Simulation summary

Mo2TaO6 (P42/mnm, tetragonal) by r2SCAN meta-GGA → bulk modulus B0 233 GPa